crystal & symmetry & functional & bulk modulus B0 [GPa] \\
\hline
Sc5Se5S2 & #12 & r2SCAN+rVV10 & 83 \\
RbPbPS4 & #19 & r2SCAN & 17 \\